Calculated properties

Q: What does HSE06 give for a pair made of a F interstitial and W substituting for In (Fᵢ–W_In) in indium gallium zinc oxide (space group P2/m) (cation-ordered phase, lowest-total-energy configuration at each defect charge) (remark: not checked against measurements)?
A: The charge-state transition level (+2/+1) referenced to the VBM is 2.36 eV, the pressure coefficient of the (+2/+1) transition level relative to the valence band maximum is -25 meV/GPa and the pressure derivative of the (+2/+1) level depth below the conduction-band minimum is 48 meV/GPa.